Task: estimate the r²SCAN result for near-interface C_O in a-SiO2/a-InGaZnO4 (model 2) (distance from interface 2 into the amorphous InGaZnO4: 3.4 Å) (remark: one site in one model; a metastable level in HSE06; the glass itself may hold the carrier; includes a wider rearrangement of the stack; the same calculation in HSE06 missed its lab check).
Answer: (+3/+2) charge transition level above the a-InGaZnO4 VBM 1.15 eV and (0/-1) charge transition level above the a-InGaZnO4 VBM 1.44 eV

Q: What does HSE give for W on Ga's site with added F near the interface of amorphous HfO2 on amorphous InGaZnO4 (2.8 Å into the amorphous InGaZnO4 from interface 1) (remark: one site in one model; one charge is only metastable; the glass itself may hold the carrier; its depth differs with its charge; not checked against measurements)?
A: The (+2/+1) charge transition level above the a-InGaZnO4 VBM is 3.06 eV.